{"formula": "Cl₆Cs₂Ru", "sg": "Fm3̄m", "xc": "MGGAC", "largest local magnetic moment (spin contribution) [μB]": 1.519}
{"formula": "Pd₇Ti", "sg": "C2/m", "case": "substitutional Au on the Pd site (AuPd) (next to 12 Pd), 1 in every 28 substituted", "xc": "HSE06", "energy of substitution [eV]": -0.15}
{"formula": "B₂CoNb", "sg": "Pnma", "xc": "HSE06", "density of states N(E) averaged over approximately EF ± 0.4 eV [states/eV per atom]": 0.322}
{"formula": "F₆MgNaRb₂", "sg": "I4/mmm", "case": "substitutional Ba on the Rb site (BaRb), 1 in every 6 substituted", "xc": "r2SCAN", "density of states N(E) averaged over approximately EF ± 0.4 eV [states/eV per atom]": 1.316}
{"formula": "Al₅Mo", "sg": "P6₃22", "case": "substitutional Cd on the Mo site (CdMo), 1 in every 6 substituted", "xc": "LDA", "density of states N(E) averaged over approximately EF ± 0.4 eV [states/eV per atom]": 0.296}
{"formula": "C₅Hf₆N₂Ti", "sg": "Cm", "case": "neutral missing Hf atom (VHf) (site 4 of 6), 42 atoms/cell", "xc": "r²SCAN+SOC", "density of states N(E) averaged over approximately EF ± 0.4 eV [states/eV per atom]": 0.235}
{"formula": "AgInSn₂", "sg": "P4/mmm", "case": "substitutional Cd on the Ag site (CdAg), 1 in every 9 substituted", "xc": "mBEEF", "remark": "doubtful", "density of states N(E) averaged over approximately EF ± 0.4 eV [states/eV per atom]": 0.376}
{"formula": "(100)-oriented AlCaSi surface", "sg": "I4₁md", "case": "12.6 Å thick film", "xc": "PBEsol", "density of states N(E) averaged over approximately EF ± 0.2 eV [states/eV per atom]": 0.409}
{"formula": "Al₃PtRu₂", "sg": "Cmmm", "xc": "PBEsol", "density of states N(E) averaged over approximately EF ± 0.4 eV [states/eV per atom]": 0.367}
{"formula": "As₃Ga₃Ti₁₀", "sg": "P6̄2m", "case": "substitutional Nb on the Ti site (NbTi) (next to 2 As, 3 Ga and 10 Ti), 1 in every 20 substituted", "xc": "HSE12", "density of states N(E) averaged over approximately EF ± 0.4 eV [states/eV per atom]": 0.392}
{"formula": "MgPd2", "sg": "Pnma", "case": "(010) surface, 8.2 Å film", "xc": "r2SCAN", "γ_surf [J m-2]": 1.43}
{"formula": "Al₃GaP₃Sb", "sg": "P3m1", "case": "neutral missing Ga atom (VGa), 32 atoms/cell", "xc": "r2SCAN", "mean radial displacement of the defect's first coordination shell (positive outward) [Å]": -0.051, "max. displacement of host atoms [Å]": 0.162}
{"formula": "C₄N₃Na", "sg": "P1̄", "case": "substitutional B on the C site (BC) (site 2 of 4), 12.5% B-doped", "xc": "r²SCAN+D4", "remark": "doubtful: the run may have ended in a false, metastable or unconverged electronic or spin state", "net spin magnetisation per cell [μB]": 0.000, "largest local magnetic moment (spin contribution) [μB]": 0.056}
{"formula": "Nb₂PtRh₅", "sg": "Fmm2", "case": "close dopant pair", "xc": "PBEsol", "pair binding energy (negative = bound) [eV]": 0.093}
{"formula": "CaPb₄S₅", "sg": "I4/m", "case": "neutral interstitial Pb (Pbᵢ), 30 atoms/cell", "xc": "r²SCAN0", "computed maximum bandgap in the neighbourhood of the Fermi energy [eV]": 1.417, "computed HOMO-LUMO gap [eV]": 1.417}
{"formula": "Zr4GaSi", "sg": "I422", "case": "neutral Zr vacancy, 24-atom cell, from the pure elements", "xc": "LDA", "remark": "doubtful: it includes the strain energy of another functional's geometry", "energy of formation [eV]": 4.27}